We ran r2SCAN on an In atom (neighbours O at 2.13, 2.14, 2.15, 2.16 and 2.25 Å; nearest metal In at 3.18 Å; 4.89 Å from the defect) at an O vacancy with one H 2.7 Å away (charge 0; as H on metal; the missing O was bonded to 1 In, 1 Ga and 1 Zn; the metals nearest to the vacant site are In at 2.0 Å, Zn at 2.1 Å, Zn at 2.3 Å, Zn at 3.1 Å and In at 3.2 Å) in a-InGaZnO4 (remark: not checked against measurements; a learned potential made the glass; the structure isn't a minimum in HSE06; it may ionize in a larger cell; this method's Ga and In couplings were 30 to 70% too small in two measured radicals; the isotropic part lacks core polarization; this form is never the stable one in HSE06) and found that its isotropic ¹¹⁵In hyperfine coupling is 306 MHz, its principal ¹¹⁵In hyperfine value (smallest in size) is 302 MHz, its principal ¹¹⁵In hyperfine value (middle in size) is 302 MHz and its principal ¹¹⁵In hyperfine value (largest in size) is 312 MHz.